First-principles data

Compound; Space group; Case; Functional; Remark; Ionization potential (IP) [eV]; experimental value
double perovskite WMgSr2O6; I4/m; (100) face, 11.1 Å slab; r2SCAN; -; 5.58; -
BiSb3SeTe5; Cm; (010) face, 8.5 Å slab; r2SCAN+D3(BJ); -; 5.14; -
ZnO; F-43m; (110) face, 8.1 Å slab; PBEsol+D3; -; 5.82; ZnO (P63mc): ionisation energy 7.82 eV (photoemission threshold)
SnCdAs2; R-3m; (11-20) face, 4.0 Å slab; rSCAN; -; 5.33; -
GeSiP2; Cm; freestanding sheet, 1L; PBE0@PBE; -; 6.37; -
AlScN2; C2/m; (010) face, 7.6 Å slab; HSE03; -; 4.24; -
BiSb3Te4Se2; -; freestanding sheet; PBEsol; doubtful; 5.17; -
ZnHgSe2; P3m1; (11-20) face, 8.3 Å slab; RPBE; -; 5.54; -
B3PN2; -; sheet; PBE; -; 4.72; -
ZrNa4CO6; C2; (100) face, 9.3 Å slab; PBE; -; 4.34; -
GaZnPS; R3m; (11-20) face, 7.6 Å slab; r2SCAN; -; 5.99; -
ZnMgF4; Cmmm; (100) face, 10.1 Å slab; PBE; -; 8.74; -
Mo4Se5S3; Cm; sheet, 2 layers; PBE+D3(BJ); doubtful; 5.00; -
zinc-blende AlAs; -; (110) face, 8.1 Å slab; PBEsol; -; 5.40; AlAs (F-43m): ionisation energy 6 eV
FeLa2O2S2; C2/m; (010) face, 3.9 Å slab; PBEsol; -; 3.10; -
GaSb; -; (110) film, about 13 Å thick, with P for the outermost Sb; PBE; -; 4.68; -
TiO2 (anatase); -; (100) face, 5.7 Å slab; PBEsol; -; 6.95; TiO2 (anatase, I41/amd): ionisation energy 7.3 eV (valence band maximum relative to vacuum)
chalcopyrite AlCuS2; I-42d; (110) face, 7.5 Å slab; PBE; -; 5.53; -
Mo2TeS3; -; sheet; RPBE; -; 5.26; -
HfSiO4; P63mc; (10-10) face, 5.1 Å slab; HSE06@PBE; -; 8.89; -
Lu2S3; R-3c; (0001) face, 6.0 Å slab; PBE; -; 4.56; -
HfSn3S8; P-3m1; sheet, 1 layer; LDA; -; 6.96; -
AlGaSb2; P3m1; (11-20) face, 4.4 Å slab; PBEsol; -; 5.28; -
HfSe; P-6m2; (11-20) face, 7.0 Å slab; r2SCAN; -; 3.57; -
SnGeO4; Cmmm; (100) surface, 16.3 Å film; RPBE; -; 7.71; -
α-quartz SiO2; P3221; (0001) surface, 9.1 Å film; HSE06@PBE; -; 9.73; SiO2 (amorphous): ionisation energy 9.4 eV
ZnCdSSe; P3m1; (11-20) face, 8.1 Å slab; PBE0@PBE; -; 7.05; -
MoAsBr; R3m; freestanding sheet, 1L; HSE06@PBE; doubtful; 6.14; -
RuPbO4; P-421m; (100) face, 4.7 Å slab; LDA; -; 5.71; -
InGaSe2; -; sheet; LDA; doubtful; 6.19; -
wurtzite GaAs; P63mc; (10-10) surface, 13.8 Å film; rSCAN; -; 5.19; GaAs (F-43m): ionisation energy 5.47 eV (vacuum-cleaved surface)
AlGa2As3; Imm2; (100) face, 4.0 Å slab; PBEsol; -; 5.39; -